Relaxed structures from a DFT study of an O vacancy near the interface of amorphous Al2O3 on ZnO(11-20)

They can include metastable forms and reference structures, such as a clean host or a free molecule. Learned potentials proposed many of the starting structures, and made any amorphous part.

A periodic cell (Al50O138Zn64, charge +2), relaxed in HSE06:
252
Lattice="11.2082 0 0 0 10.4233 0 0 0 24.4161" pbc="T T T"
Zn 7.523 2.692 0.235
O 3.926 7.154 0.497
O 9.678 1.744 0.56
Zn 3.821 5.152 0.598
O 7.556 10.042 0.58
Zn 9.55 10.208 0.569
O 1.858 4.608 0.728
O 7.561 4.596 0.677
Zn 1.978 7.904 0.75
O 3.775 2.074 0.83
Zn 1.857 2.613 0.77
O 9.473 7.272 0.821
Zn 7.637 7.924 0.806
O 1.991 9.804 0.788
Zn 3.732 0.066 0.916
Zn 9.314 5.243 0.918
O 6.714 2.08 2.182
Zn 10.347 2.522 2.239
Zn 6.638 5.195 2.224
Zn 4.823 7.804 2.232
Zn 6.719 0.128 2.285
O 4.727 4.647 2.268
O 6.676 7.195 2.33
O 4.867 9.796 2.323
O 10.378 9.774 2.324
Zn 1.03 10.399 2.33
O 1.036 1.965 2.37
Zn 4.872 2.679 2.376
O 10.406 4.52 2.356
Zn 1.034 5.225 2.441
O 1.117 7.178 2.414
Zn 10.477 7.819 2.407
Zn 7.616 2.626 3.83
O 3.901 1.971 3.94
O 9.475 1.968 3.919
O 7.587 4.597 3.899
Zn 3.871 5.229 3.931
O 3.905 7.208 3.89
Zn 7.623 7.81 3.921
O 7.61 9.796 3.887
Zn 3.9 10.409 3.94
Zn 9.478 10.413 3.937
Zn 2.022 2.574 3.961
O 2.02 4.556 3.988
Zn 9.461 5.172 3.974
O 9.486 7.156 3.983
Zn 2.042 7.839 3.994
O 2.024 9.81 3.972
O 6.711 1.974 5.502
Zn 4.841 2.597 5.543
Zn 10.431 2.576 5.523
Zn 6.685 5.191 5.513
O 6.689 7.171 5.545
Zn 4.832 7.807 5.517
Zn 6.706 10.419 5.511
O 1.093 1.961 5.597
O 4.813 4.579 5.552
O 10.431 4.556 5.582
Zn 1.09 5.183 5.6
O 1.103 7.166 5.609
Zn 10.442 7.791 5.565
O 4.841 9.783 5.557
O 10.424 9.771 5.566
Zn 1.083 10.407 5.575
Zn 7.662 2.582 7.099
O 7.639 4.562 7.138
Zn 7.643 7.793 7.1
O 7.64 9.766 7.148
O 9.524 1.943 7.182
O 3.921 1.962 7.177
Zn 2.047 2.575 7.194
O 2.041 4.553 7.22
Zn 3.899 5.193 7.171
Zn 9.514 5.169 7.2
O 3.931 7.173 7.174
O 9.504 7.157 7.207
Zn 2.067 7.795 7.19
O 2.036 9.772 7.198
Zn 3.901 10.406 7.151
Zn 9.512 10.388 7.19
Zn 6.705 5.169 8.729
Zn 10.543 7.773 8.737
Zn 6.702 10.416 8.737
O 6.741 1.961 8.759
Zn 10.482 2.55 8.773
Zn 4.874 2.604 8.756
O 10.452 4.527 8.83
O 4.834 4.585 8.828
Zn 1.118 5.131 8.841
O 1.159 7.119 8.833
O 6.719 7.156 8.8
Zn 4.846 7.809 8.778
O 10.453 9.744 8.828
O 4.845 9.778 8.786
Zn 1.11 10.402 8.803
O 1.15 1.957 8.864
Zn 7.944 7.888 10.036
Zn 3.875 0.028 10.344
Zn 7.738 2.493 10.332
O 7.665 4.517 10.322
O 7.697 9.751 10.336
O 9.601 1.888 10.438
O 3.977 1.998 10.399
Zn 3.896 5.166 10.437
O 9.627 7.093 10.384
O 3.922 7.155 10.42
Zn 2.006 7.766 10.439
O 2.037 9.732 10.408
Zn 2.094 2.57 10.481
O 2.028 4.565 10.507
Zn 9.551 5.094 10.477
Zn 9.602 10.333 10.507
O 6.78 1.817 12.01
Zn 10.646 2.405 12.015
Zn 6.794 4.787 11.991
O 4.881 9.83 11.962
Zn 6.786 10.178 12.048
Zn 4.867 2.47 12.073
O 10.487 4.375 12.099
O 4.898 4.585 12.133
Zn 10.388 7.631 12.116
Zn 4.39 8 12.061
Zn 1.181 10.26 12.134
O 1.312 1.809 12.16
Zn 1.124 5.11 12.209
O 1.158 7.171 12.245
O 10.483 9.639 12.161
O 8.902 6.403 13.049
O 7.982 4.019 13.19
O 7.994 9.202 13.202
O 2.666 9.356 13.188
O 9.299 1.49 13.416
O 3.72 1.65 13.403
Al 7.732 2.341 13.431
O 2.43 4.228 13.43
O 3.695 6.813 13.425
Al 2.183 7.74 13.631
Al 4.075 10.368 13.635
Al 9.59 4.808 13.654
Al 3.981 5.064 13.654
Al 2.167 2.426 13.792
Al 9.593 9.993 13.839
Al 8.304 7.697 14.039
O 0.539 2.9 14.35
O 0.116 5.613 14.37
O 9.933 8.246 14.526
O 5.474 9.955 14.517
O 11.106 0.254 14.592
O 6.739 1.932 14.804
Al 10.385 1.94 14.844
O 4.936 4.263 14.895
O 9.514 3.699 15.103
O 1.312 8.139 15.141
Al 11.073 7.119 15.231
Al 1.269 4.389 15.255
Al 6.788 0.198 15.392
O 7.579 7.193 15.531
O 8.565 10.349 15.491
O 2.476 0.382 15.61
O 2.505 2.998 15.736
O 2.758 5.567 15.708
Al 1.007 9.893 15.711
Al 6.11 3.159 15.931
Al 3.756 4.154 16.288
O 4.972 7.673 16.348
O 6.876 4.757 16.425
O 10.16 1.795 16.602
Al 6.21 6.404 16.59
O 10.281 6.631 16.706
Al 3.159 1.497 16.832
Al 10.061 3.553 16.776
O 4.622 2.682 16.92
O 0.403 4.398 16.86
Al 8.703 7.335 16.911
Al 3.444 6.761 16.999
Al 9.465 0.137 17.067
O 6.359 10.351 17.072
O 11.127 9.726 17.175
O 7.211 2.505 17.306
O 4.607 5.405 17.48
Al 5.02 9.11 17.621
O 1.75 6.826 17.736
O 3.913 0.051 17.809
O 8.847 8.815 17.832
Al 7.47 4.123 17.94
Al 0.251 5.891 18.028
O 7.321 6.818 17.996
O 9.2 4.334 18.126
Al 6.996 1.085 18.29
O 2.136 1.591 18.383
O 3.887 7.899 18.433
O 8.685 0.704 18.621
O 2.807 4.145 18.812
Al 11.055 9.007 18.835
Al 4.526 4.468 19.036
Al 7.596 8.287 19.016
Al 1.347 3.032 19.109
O 10.688 7.264 19.138
Al 2.81 0.133 19.168
O 6.274 4.079 19.231
Al 2.361 7.674 19.169
O 6.111 9.193 19.196
O 1.604 9.247 19.274
O 10.885 2.37 19.386
O 0.406 4.715 19.402
Al 9.982 3.923 19.758
O 6.279 1.448 19.962
Al 9.694 1.24 20.085
O 10.382 9.926 20.191
O 8.63 2.761 20.259
O 2.174 6.63 20.48
Al 5.662 10.279 20.532
Al 6.97 3.085 20.583
O 8.162 7.768 20.563
O 3.867 10.312 20.648
Al 2.346 4.805 20.672
Al 9.79 6.944 20.67
O 4.204 4.739 20.758
O 1.826 3.031 20.852
O 9.462 5.213 20.889
O 6.863 4.371 21.802
O 11.031 7.608 21.768
O 6.623 9.64 21.857
O 1.363 0.166 22.023
O 10.124 1.164 21.951
Al 10.869 9.923 21.954
Al 5.278 5.074 22.106
O 5.45 6.832 22.145
Al 1.593 7.076 22.145
Al 1.65 1.966 22.192
Al 7.091 7.769 22.157
Al 3.104 10.101 22.346
O 1.832 5.257 22.351
Al 8.651 4.927 22.51
O 2.917 8.262 22.517
O 3.29 1.559 22.719
O 8.473 6.763 22.786
O 8.764 3.269 23.056
Al 10.112 2.264 23.346
Al 4.561 7.914 23.399
O 10.163 9.208 23.427
O 0.666 2.773 23.461
O 4.611 4.152 23.48
Al 10.228 7.348 23.547
O 6.113 1.559 23.61
O 10.296 5.288 23.572
O 4.501 9.795 23.556
Al 6.346 10.149 23.615
Al 4.545 2.379 23.662
Al 0.837 5.052 23.75
O 6.371 8.234 23.816
O 0.866 6.959 23.901

A periodic cell (Al50O138Zn64, charge +1, net moment 1 μB), relaxed in HSE06:
252
Lattice="11.2082 0 0 0 10.4233 0 0 0 24.4161" pbc="T T T"
Zn 7.528 2.704 0.243
O 3.931 7.168 0.495
O 9.677 1.753 0.558
Zn 3.827 5.165 0.598
O 7.557 10.055 0.576
Zn 9.552 10.217 0.566
O 1.862 4.624 0.728
O 7.561 4.609 0.685
O 3.777 2.089 0.828
Zn 1.859 2.629 0.772
O 9.475 7.286 0.813
Zn 1.982 7.917 0.753
Zn 7.637 7.935 0.805
O 1.992 9.819 0.786
Zn 3.734 0.08 0.918
Zn 9.315 5.256 0.91
O 6.716 2.09 2.182
Zn 10.346 2.531 2.241
Zn 6.641 5.205 2.235
Zn 4.826 7.814 2.239
Zn 6.721 0.136 2.287
O 10.405 4.531 2.349
O 4.728 4.657 2.267
O 6.68 7.207 2.33
O 4.868 9.806 2.319
O 10.378 9.783 2.318
Zn 1.03 10.409 2.334
O 1.037 1.976 2.368
Zn 4.874 2.689 2.381
Zn 1.034 5.236 2.445
O 1.12 7.189 2.412
Zn 10.477 7.828 2.408
Zn 7.614 2.63 3.842
O 3.901 1.976 3.934
O 9.475 1.972 3.914
O 7.585 4.603 3.903
Zn 3.871 5.235 3.937
O 3.907 7.213 3.887
Zn 7.622 7.814 3.937
O 7.609 9.801 3.883
Zn 3.9 10.413 3.945
Zn 9.477 10.417 3.94
Zn 2.022 2.58 3.967
O 2.019 4.562 3.986
Zn 9.46 5.177 3.977
O 9.488 7.161 3.975
Zn 2.043 7.843 4.004
O 2.023 9.815 3.968
O 6.709 1.97 5.5
Zn 10.428 2.574 5.53
O 4.813 4.576 5.545
Zn 6.687 5.193 5.53
Zn 4.832 7.801 5.531
Zn 6.705 10.412 5.521
O 1.093 1.96 5.592
Zn 4.839 2.593 5.551
O 10.429 4.554 5.575
Zn 1.087 5.182 5.609
O 1.102 7.165 5.606
O 6.694 7.174 5.554
Zn 10.439 7.788 5.574
O 4.838 9.778 5.55
O 10.424 9.771 5.557
Zn 1.083 10.404 5.583
Zn 7.656 2.562 7.119
O 7.638 4.542 7.136
Zn 7.649 7.784 7.143
O 7.641 9.76 7.139
O 3.913 1.947 7.168
O 9.524 1.934 7.174
Zn 2.041 2.568 7.206
O 2.031 4.547 7.221
Zn 3.895 5.178 7.178
Zn 9.51 5.158 7.207
O 9.511 7.143 7.196
O 3.91 7.158 7.162
Zn 2.043 7.78 7.219
O 2.029 9.76 7.194
Zn 3.898 10.389 7.159
Zn 9.511 10.378 7.196
Zn 6.7 5.148 8.74
O 6.745 1.926 8.766
Zn 10.471 2.531 8.785
Zn 4.875 2.558 8.765
O 4.831 4.54 8.806
O 10.452 4.511 8.825
O 6.713 7.131 8.78
Zn 4.844 7.775 8.774
Zn 10.488 7.759 8.776
O 10.447 9.735 8.822
O 4.846 9.75 8.77
Zn 1.101 10.384 8.811
Zn 6.715 10.371 8.762
O 1.143 1.942 8.86
Zn 1.115 5.132 8.859
O 1.133 7.12 8.857
O 7.652 4.508 10.328
Zn 7.749 7.749 10.282
O 7.682 9.686 10.344
O 3.981 1.938 10.397
O 9.576 1.858 10.427
Zn 7.71 2.514 10.36
Zn 3.912 5.133 10.43
O 3.923 7.115 10.396
O 9.566 7.08 10.392
O 2.026 9.722 10.404
Zn 3.885 10.375 10.363
Zn 2.108 2.539 10.479
O 2.035 4.536 10.503
Zn 9.536 5.081 10.47
Zn 2.054 7.758 10.457
Zn 9.562 10.29 10.501
O 4.886 9.699 11.936
O 6.775 1.785 12.009
Zn 10.63 2.385 11.992
Zn 6.825 5.111 11.999
Zn 4.834 7.721 12.013
Zn 6.774 10.165 12.046
Zn 4.884 2.49 12.06
O 10.497 4.358 12.082
O 4.905 4.536 12.112
Zn 10.413 7.624 12.079
Zn 1.174 10.257 12.135
O 1.299 1.81 12.154
Zn 1.133 5.101 12.206
O 1.175 7.165 12.237
O 10.477 9.628 12.161
O 7.96 4.068 13.13
O 8.975 6.419 13.053
O 8.005 9.226 13.208
O 2.62 9.419 13.224
O 9.289 1.517 13.405
O 3.724 1.619 13.373
Al 7.719 2.389 13.399
O 2.436 4.219 13.439
O 3.728 6.804 13.392
Al 4.116 10.323 13.525
Al 9.592 4.801 13.627
Al 4 5.052 13.609
Al 2.242 7.767 13.584
Al 2.174 2.405 13.78
Al 9.585 9.997 13.838
Al 8.29 7.699 14.005
O 0.552 2.889 14.361
O 0.12 5.597 14.357
O 5.489 9.982 14.482
O 11.091 0.257 14.585
O 9.901 8.26 14.578
Al 10.38 1.943 14.831
O 6.742 1.969 14.79
O 4.933 4.277 14.889
O 9.503 3.704 15.082
O 1.319 8.131 15.108
Al 1.281 4.39 15.238
Al 11.078 7.116 15.195
Al 6.789 0.231 15.366
O 7.564 7.202 15.503
O 8.562 10.388 15.49
O 2.429 0.408 15.681
O 2.519 3.011 15.744
O 2.748 5.584 15.721
Al 1.001 9.884 15.691
Al 6.104 3.18 15.92
Al 3.759 4.183 16.272
O 4.969 7.697 16.343
O 6.87 4.776 16.413
O 10.163 1.814 16.598
Al 6.213 6.428 16.567
O 10.288 6.639 16.69
Al 3.147 1.529 16.845
Al 10.062 3.571 16.751
O 0.406 4.407 16.849
O 4.623 2.726 16.948
Al 8.715 7.372 16.858
Al 3.437 6.782 16.987
O 6.356 10.37 17.05
Al 9.47 0.159 17.055
O 11.124 9.738 17.17
O 7.209 2.523 17.298
O 4.605 5.432 17.48
Al 5.018 9.136 17.605
O 1.747 6.846 17.737
O 3.934 0.09 17.829
O 8.847 8.835 17.814
Al 7.47 4.144 17.922
Al 0.248 5.904 18.005
O 7.336 6.835 17.967
O 9.2 4.338 18.113
Al 6.995 1.098 18.27
O 2.147 1.621 18.414
O 3.88 7.931 18.424
O 8.684 0.721 18.615
O 2.799 4.178 18.836
Al 11.057 9.026 18.823
Al 4.529 4.473 19.017
Al 7.604 8.294 18.992
Al 1.342 3.06 19.116
O 10.691 7.285 19.13
Al 2.814 0.15 19.169
O 6.282 4.101 19.222
Al 2.36 7.692 19.164
O 6.122 9.206 19.183
O 1.605 9.266 19.28
O 10.888 2.383 19.396
O 0.392 4.735 19.387
Al 9.979 3.938 19.743
O 6.281 1.462 19.951
Al 9.691 1.254 20.077
O 10.382 9.94 20.188
O 8.633 2.775 20.262
O 2.185 6.649 20.48
O 8.162 7.778 20.55
Al 5.667 10.291 20.516
Al 6.97 3.101 20.565
Al 2.368 4.823 20.672
Al 9.795 6.958 20.653
O 3.874 10.324 20.652
O 4.223 4.744 20.752
O 1.818 3.06 20.864
O 9.46 5.228 20.879
O 6.87 4.38 21.797
O 11.032 7.612 21.763
O 6.623 9.654 21.85
Al 10.871 9.943 21.948
O 1.366 0.183 22.024
O 10.122 1.179 21.952
Al 5.287 5.085 22.102
O 5.453 6.844 22.142
Al 1.599 7.093 22.14
Al 7.094 7.784 22.145
Al 1.652 1.983 22.192
Al 3.11 10.117 22.343
O 1.85 5.278 22.354
Al 8.654 4.941 22.497
O 2.921 8.279 22.518
O 3.294 1.576 22.717
O 8.471 6.774 22.78
O 8.772 3.291 23.065
Al 10.115 2.277 23.346
Al 4.565 7.928 23.397
O 10.165 9.22 23.418
O 0.668 2.784 23.465
O 4.618 4.166 23.479
Al 10.231 7.36 23.538
O 6.117 1.572 23.61
O 10.304 5.308 23.565
O 4.505 9.81 23.557
Al 6.349 10.162 23.61
Al 4.55 2.393 23.661
Al 0.845 5.075 23.748
O 6.376 8.248 23.809
O 0.872 6.979 23.898
